Computed values

When Zr₃ReAl₃Si₂ in P-62m, no. 189 is calculated with PBEsol+SOC, the electronic density of states near the Fermi level (within about 0.2 eV) is 0.555 states/eV per atom.
When Sb7O5F11 in C2 is calculated with PET-OMAD-S (machine-learned potential), the atomic volume is 14.8 Å³/atom.
When InLuGe₂O₇ in C2/m, no. 12 is calculated with PBEsol, the heat of formation is -2.20 eV/atom.
When ScAgCr₂O₈ in I-4m2, no. 119 (P = 12 GPa) is calculated with r²SCAN, the directional harmonic mean hole mass ⟨1/mh*⟩⁻¹ is 1.732 m₀.
When Ba2CaO3 in P-3m1 is calculated with PBEsol, the C33 is 155.5 GPa, the C44 is 48.68 GPa, the Poisson's ratio νH in the Hill approximation is 0.287, the polycrystalline longitudinal elastic wave velocity vl is 5.067 km/s, the transverse sound velocity vt of the polycrystalline aggregate is 2.768 km/s and the ΘD (elastic) is 349.6 K.
When Sc₃Cu in Pm-3m, no. 221 is calculated with r²SCAN, the density ρ is 4.033 g/cc, the average nearest-neighbour interatomic distance is 3.068 Å, the a is 4.339 Å and the mean distance between the scandium site and the 12 closest atoms is 3.068 Å.
When La₄ZnCd₂HgSi₄ in C2, no. 5 (P = 1.5 GPa) is calculated with PBEsol, the electronic density of states near the Fermi level (within about 0.4 eV) is 0.622 states/eV per atom.
We ran AM05 on VTi₂Si₂C₅ in P3m1, no. 156 (-1.5% isotropic strain within the (11-20) plane) and found that its electronic density of states near the Fermi level (within about 0.2 eV) is 0.532 states/eV per atom and its maximum atom-resolved spin moment is 0.000 Bohr magnetons.